LAK on r²SCAN geometries run on amorphous gallium-zinc oxide (5:1 Ga:Zn), O atom (bonded to 3 Ga; 4.00 Å from the defect) at interstitial H (charge -1; as H on metal; nearest metals Ga at 1.6 Å, Ga at 2.4 Å, Ga at 2.9 Å, Ga at 3.0 Å and Zn at 3.1 Å) (remark: such values missed their lab check; a learned potential made the glass; usually not the lowest form at this charge; the sign means little, as η is near 1) finished: quadrupole coupling C_Q of ¹⁷O = -4.67 MHz
RPBE//rev-vdW-DF2 run on RhF6_ads + SiCl3_ads → RhF5_ads + SiCl3F_ads over MnP-type RhSi(011) with Si termination (cell axes b < a < c) (remark: this method puts whole depositions too far uphill) finished: reaction energy (each species adsorbed separately) = -1.66 eV
HSE06+rVV10 on r²SCAN+rVV10 geometries run on one titanium atom on an unsupported, defect-free monolayer of GaS (remark: the same calculation in r2SCAN+rVV10 missed its lab check; the highest hop lies on one face, not in the crossing) finished: energy relative to the free atom (at the transition state for passing through) = -1.13 eV
PBE0-D3(BJ)//ωB97X-D3(BJ) run on gas-phase DEA reaction CF3CHF + e⁻ → CF3CF + H⁻, parent molecule: 1,2,2,2-tetrafluoroethyl radical (remark: not checked against measurements) finished: thermochemical threshold energy at 0 K = 3.72 eV